{"compound": "InGaZnO4 in the amorphous phase", "system": "O atom (bonded to 1 In, 2 Ga and 1 Zn; 2.61 Å from the defect) at an O vacancy holding two H (charge 0; as two H on metals; the missing O was bonded to 3 In and 1 Zn; nearest metals Zn at 1.9 Å, In at 2.2 Å, In at 2.2 Å, In at 2.3 Å and Zn at 3.0 Å)", "method": "HSE06 on r²SCAN geometries", "remark": "such values missed their lab check; a learned potential made the glass", "¹⁷O quadrupolar coupling constant C_Q [MHz]": 1.36}